The (110) face of TiFe (Pm-3m, no. 221) (12.4 Å film) was studied in DFT-PBE (remark: doubtful), where its mean density of states in a window of roughly ±0.2 eV centred on EF equals 0.691 states/eV per atom.